DFT results

In experiments on AgCl (Fm-3m), the band gap is 3.2 eV (indirect). Calculations on rock-salt silver chloride [Fm-3m, No. 225] with PBE+D3(BJ) yield a calculated E_g of 0.88 eV.
With HSE06@PBE, we obtain for ordered Sn0.5Ge2Si0.5N4 [Pm, No. 6] (-1.6% axial strain in the [100] direction) a calculated E_g of 3.34 eV.